Calculated properties

With rev-vdW-DF2//r²SCAN+rVV10, we obtain for an inhibitor layer of (3-aminopropyl)triethoxysilane (bound by APTES + H* → SiC7H18NO2* + C2H6O) on methylated a-SiO2 (SiOCH model) with 2.8 Si-CH3 and 1.4 OH per nm² (cell footprint 1.45 nm²) (remark: r2SCAN+rVV10 missed its lab check on layers' densities and losses; another form might fill its gaps; one patch of a glass that a learned potential made; the slab may have a lower form; this layer may not form) a saturation coverage (until sites run out or further molecules gain over 0.6 eV less than the first) of 0.7 molecules per nm². With RPBE//r²SCAN+rVV10, we obtain for an inhibitor layer of tris(dimethylamino)(methyl)silane (bound by SiMe(NMe2)3 → SiC7H20N3* + ½ H2) on bare Cu(111) (1.48 nm² cell) (remark: r2SCAN+rVV10 missed its lab check on layers' densities and losses; the full layer is unfavourable at 200 °C and 100 Pa; this layer may not form) a saturation coverage (until sites run out or further molecules gain over 0.5 eV less than the first) of 2.0 molecules per nm².